DFT results

Within PBEsol, Si diffusion along the Σ5 (001) twist grain boundary in fcc Al (remark: the same calculation in r2SCAN missed its lab check) is found to have a migration barrier of the pair of substitutional Si and a vacancy on Al sites (along [310]) of 0.38 eV, a migration barrier of the pair of substitutional Si and a vacancy on Al sites (along [-130]) of 0.26 eV, a migration barrier of the Si interstitial or interstitialcy (along [310]) of 0.46 eV and a migration barrier of the Si interstitial or interstitialcy (along [-130]) of 0.47 eV.